Computed values

Within mBEEF, a bismuth dopant on a niobium site in orthorhombic Pt2Nb in Immm, no. 71 (substitution level 1/9) (remark: doubtful: it includes the strain energy of another functional's geometry) is found to have a ΔE_sub of 3.5 eV.